Simulation summary

SrNi2Si2 [I4/mmm]
functional: r2SCAN, from the Fermi surface
mean plasma frequency: 5.34 eV

Sr5Sn3 intermetallic [I4/mcm, #140]
functional: r2SCAN, from the Fermi surface
mean plasma frequency: 0.56 eV